Compound & Case & Theory & Remark & Result \\
\hline
gas-phase reaction Sr(tfac)2 → Sr(tfac) + tfac & tfac: trifluoroacetylacetonato & a collision-limit estimate on r²SCAN-D4//PBE0-D3(BJ) & not checked against measurements & log10(k∞,max/s⁻¹) at 200 °C -35.2; log10(k∞,max/s⁻¹) at 300 °C -25.4; log10(k∞,max/s⁻¹) at 400 °C -18.6 \\
the gas-phase reaction Rh(acac)(C4H6) → Rh(C4H6) + acac & C4H6: butadiene, acac: acetylacetonato & a collision-limit estimate on ωB97M(2)//PBE0-D3(BJ) & not checked against measurements & log10(k∞,max/s⁻¹) at 200 °C -28.5; log10(k∞,max/s⁻¹) at 300 °C -19.8; log10(k∞,max/s⁻¹) at 400 °C -13.6 \\
the gas-phase reaction InCl2(Me-amd) → InCl2 + Me-amd & Me-amd: N,N'-dimethylacetamidinato & a collision-limit estimate on CCSD(T)//PBE0-D3(BJ) & not checked against measurements; the program warned about an electronic state & log10(k∞,max/s⁻¹) at 200 °C -20.9; log10(k∞,max/s⁻¹) at 300 °C -13.8; log10(k∞,max/s⁻¹) at 400 °C -8.9 \\
the gas-phase reaction Si(OMe)3(OSiH3) → Si(OMe)2(OSiH3) + OMe & - & a collision-limit estimate on r²SCAN-D4//PBE0-D3(BJ) & not checked against measurements & log10(k∞,max/s⁻¹) at 200 °C -33.5; log10(k∞,max/s⁻¹) at 300 °C -24.2; log10(k∞,max/s⁻¹) at 400 °C -17.7 \\
gas-phase reaction GaHI2 → GaI2 + H & - & a collision-limit estimate on CCSD(T)//PBE0-D3(BJ) & not checked against measurements & log10(k∞,max/s⁻¹) at 200 °C -17.1; log10(k∞,max/s⁻¹) at 300 °C -11.2; log10(k∞,max/s⁻¹) at 400 °C -7.1 \\
the gas-phase reaction Co(nacnac)2 → Co(nacnac) + nacnac & nacnac: N,N'-dimethyl-2,4-pentanediiminato & a collision-limit estimate on ωB97M-V//PBE0-D3(BJ) & not checked against measurements & log10(k∞,max/s⁻¹) at 200 °C -25.6; log10(k∞,max/s⁻¹) at 300 °C -17.4; log10(k∞,max/s⁻¹) at 400 °C -11.6 \\
gas-phase reaction Sn(SiH3)Cl3 → Sn(SiH3)Cl2 + Cl & - & a collision-limit estimate on r²SCAN-D4//PBE0-D3(BJ) & not checked against measurements & log10(k∞,max/s⁻¹) at 200 °C -21.5; log10(k∞,max/s⁻¹) at 300 °C -14.7; log10(k∞,max/s⁻¹) at 400 °C -9.9 \\
the gas-phase reaction Si(vinyl)(OMe)3 → Si(OMe)3 + vinyl & - & a collision-limit estimate on ωB97M(2)//PBE0-D3(BJ) & not checked against measurements & log10(k∞,max/s⁻¹) at 200 °C -29.4; log10(k∞,max/s⁻¹) at 300 °C -20.9; log10(k∞,max/s⁻¹) at 400 °C -14.9 \\
the gas-phase reaction Ti(OMe)3(OEt) → Ti(OMe)2(OEt) + OMe & - & a collision-limit estimate on ωB97M(2)//PBE0-D3(BJ) & not checked against measurements & log10(k∞,max/s⁻¹) at 200 °C -23.3; log10(k∞,max/s⁻¹) at 300 °C -15.7; log10(k∞,max/s⁻¹) at 400 °C -10.4 \\
gas-phase reaction Fe(CO)4(py) → Fe(CO)3(py) + CO & py: pyridine & a collision-limit estimate on ωB97M(2)//PBE0-D3(BJ) & not checked against measurements; far from the other functionals; a ground state's spin is unsure & log10(k∞,max/s⁻¹) at 200 °C -3.8; log10(k∞,max/s⁻¹) at 300 °C 0.3; log10(k∞,max/s⁻¹) at 400 °C 3.2 \\
gas-phase reaction Ru(CO)4(N2) → Ru(CO)3(N2) + CO & - & a collision-limit estimate on ωB97M-V//PBE0-D3(BJ) & not checked against measurements & log10(k∞,max/s⁻¹) at 200 °C 6.5; log10(k∞,max/s⁻¹) at 300 °C 8.5; log10(k∞,max/s⁻¹) at 400 °C 10.0 \\
gas-phase reaction AsMe2(NCO) → AsMe2 + NCO & - & a collision-limit estimate on CCSD(T)//PBE0-D3(BJ) & not checked against measurements & log10(k∞,max/s⁻¹) at 200 °C -18.8; log10(k∞,max/s⁻¹) at 300 °C -12.3; log10(k∞,max/s⁻¹) at 400 °C -7.8 \\
gas-phase reaction TaF4(NCO) → TaF4 + NCO & - & a collision-limit estimate on CCSD(T)//PBE0-D3(BJ) & not checked against measurements & log10(k∞,max/s⁻¹) at 200 °C -29.8; log10(k∞,max/s⁻¹) at 300 °C -21.3; log10(k∞,max/s⁻¹) at 400 °C -15.3 \\
gas-phase reaction [WF5]2 → 2 WF5 & - & a collision-limit estimate on ωB97M(2)//PBE0-D3(BJ) & not checked against measurements; a ground state's spin is unsure & log10(k∞,max/s⁻¹) at 200 °C 3.3; log10(k∞,max/s⁻¹) at 300 °C 6.2; log10(k∞,max/s⁻¹) at 400 °C 8.2 \\
the gas-phase reaction MoCp2H2 → MoCpH2 + Cp & - & a collision-limit estimate on PBE0-D3(BJ) & not checked against measurements; a ground state's spin is unsure & log10(k∞,max/s⁻¹) at 200 °C -30.0; log10(k∞,max/s⁻¹) at 300 °C -20.7; log10(k∞,max/s⁻¹) at 400 °C -14.2 \\
the gas-phase reaction ZrCl3(NHMe) → ZrCl3 + NHMe & - & a collision-limit estimate on ωB97M-V//PBE0-D3(BJ) & not checked against measurements & log10(k∞,max/s⁻¹) at 200 °C -24.4; log10(k∞,max/s⁻¹) at 300 °C -16.9; log10(k∞,max/s⁻¹) at 400 °C -11.7 \\
gas-phase reaction [Y(NCO)3]2 → 2 Y(NCO)3 & - & a collision-limit estimate on r²SCAN-D4//PBE0-D3(BJ) & not checked against measurements; the dimer is a loose pair & log10(k∞,max/s⁻¹) at 200 °C -5.6; log10(k∞,max/s⁻¹) at 300 °C -1.3; log10(k∞,max/s⁻¹) at 400 °C 1.7 \\
gas-phase reaction MoF5(OEt) → MoF5 + OEt & - & a collision-limit estimate on ωB97M-V//PBE0-D3(BJ) & not checked against measurements; unsure, as CCSD(T) disagrees & log10(k∞,max/s⁻¹) at 200 °C -6.7; log10(k∞,max/s⁻¹) at 300 °C -2.0; log10(k∞,max/s⁻¹) at 400 °C 1.3 \\
gas-phase reaction SnF4(AsH3) → SnF4 + AsH3 & - & a collision-limit estimate on CCSD(T)//PBE0-D3(BJ) & not checked against measurements; at the collision or kT/h limit & log10(k∞,max/s⁻¹) at 300 °C 13.1; log10(k∞,max/s⁻¹) at 400 °C 13.1 \\
gas-phase reaction Ru(CO)4(SMe2) → Ru(CO)4 + Me2S & - & a collision-limit estimate on PBE0-D3(BJ) & not checked against measurements & log10(k∞,max/s⁻¹) at 200 °C 6.1; log10(k∞,max/s⁻¹) at 300 °C 8.4; log10(k∞,max/s⁻¹) at 400 °C 9.9 \\
the gas-phase reaction Ru(PhEt)(dmbd) → Ru(PhEt) + dmbd & PhEt: ethylbenzene, dmbd: 2,3-dimethylbutadiene & a collision-limit estimate on ωB97M-V//PBE0-D3(BJ) & not checked against measurements; unsure, as CCSD(T) disagrees & log10(k∞,max/s⁻¹) at 200 °C -16.9; log10(k∞,max/s⁻¹) at 300 °C -10.3; log10(k∞,max/s⁻¹) at 400 °C -5.7 \\
gas-phase reaction Zr(CH2tBu)Cl3 → ZrCl3 + CH2tBu & - & a collision-limit estimate on r²SCAN-D4//PBE0-D3(BJ) & not checked against measurements & log10(k∞,max/s⁻¹) at 200 °C -9.6; log10(k∞,max/s⁻¹) at 300 °C -4.5; log10(k∞,max/s⁻¹) at 400 °C -0.9 \\
the gas-phase reaction [Be(NH2)2]2 → 2 Be(NH2)2 & - & a collision-limit estimate on CCSD(T)//PBE0-D3(BJ) & not checked against measurements & log10(k∞,max/s⁻¹) at 200 °C -4.0; log10(k∞,max/s⁻¹) at 300 °C -0.1; log10(k∞,max/s⁻¹) at 400 °C 2.7 \\
gas-phase reaction GeCl3(NiPr2) → GeCl3 + NiPr2 & - & a collision-limit estimate on CCSD(T)//PBE0-D3(BJ) & not checked against measurements & log10(k∞,max/s⁻¹) at 200 °C -13.8; log10(k∞,max/s⁻¹) at 300 °C -7.9; log10(k∞,max/s⁻¹) at 400 °C -3.7 \\
gas-phase reaction ReCl4 → ReCl3 + Cl & - & a collision-limit estimate on ωB97M(2)//PBE0-D3(BJ) & not checked against measurements; a ground state's spin is unsure & log10(k∞,max/s⁻¹) at 200 °C -17.7; log10(k∞,max/s⁻¹) at 300 °C -11.6; log10(k∞,max/s⁻¹) at 400 °C -7.3 \\
gas-phase reaction GaMe2(NEt2) → GaMe(NEt2) + Me & - & a collision-limit estimate on PBE0-D3(BJ) & not checked against measurements & log10(k∞,max/s⁻¹) at 200 °C -15.9; log10(k∞,max/s⁻¹) at 300 °C -9.8; log10(k∞,max/s⁻¹) at 400 °C -5.6 \\
the gas-phase reaction Sc(tfac)3 → Sc(tfac)2 + tfac & tfac: trifluoroacetylacetonato & a collision-limit estimate on r²SCAN-D4//PBE0-D3(BJ) & not checked against measurements; the functionals disagree widely & log10(k∞,max/s⁻¹) at 200 °C -25.2; log10(k∞,max/s⁻¹) at 300 °C -17.1; log10(k∞,max/s⁻¹) at 400 °C -11.4 \\
gas-phase reaction Sc(dmae)3 → Sc(dmae)2 + dmae & dmae: 2-dimethylaminoethoxo & a collision-limit estimate on ωB97M(2)//PBE0-D3(BJ) & not checked against measurements; the functionals disagree widely & log10(k∞,max/s⁻¹) at 200 °C -37.3; log10(k∞,max/s⁻¹) at 300 °C -27.0; log10(k∞,max/s⁻¹) at 400 °C -19.8 \\
gas-phase reaction B(CF3)Cl2 → BCl2 + CF3 & - & a collision-limit estimate on r²SCAN-D4//PBE0-D3(BJ) & not checked against measurements & log10(k∞,max/s⁻¹) at 200 °C -23.5; log10(k∞,max/s⁻¹) at 300 °C -16.1; log10(k∞,max/s⁻¹) at 400 °C -11.0 \\
gas-phase reaction BiH2Me → BiH2 + Me & - & a collision-limit estimate on PBE0-D3(BJ) & not checked against measurements & log10(k∞,max/s⁻¹) at 200 °C -4.8; log10(k∞,max/s⁻¹) at 300 °C -0.9; log10(k∞,max/s⁻¹) at 400 °C 1.8 \\
the gas-phase reaction SiCl3(NMe2) → SiCl3 + NMe2 & - & a collision-limit estimate on r²SCAN-D4//PBE0-D3(BJ) & not checked against measurements & log10(k∞,max/s⁻¹) at 200 °C -21.0; log10(k∞,max/s⁻¹) at 300 °C -13.9; log10(k∞,max/s⁻¹) at 400 °C -8.9 \\
the gas-phase reaction Ge(nPr)Cl3 → GeCl3 + nPr & - & a collision-limit estimate on CCSD(T)//PBE0-D3(BJ) & not checked against measurements & log10(k∞,max/s⁻¹) at 200 °C -16.5; log10(k∞,max/s⁻¹) at 300 °C -10.1; log10(k∞,max/s⁻¹) at 400 °C -5.6 \\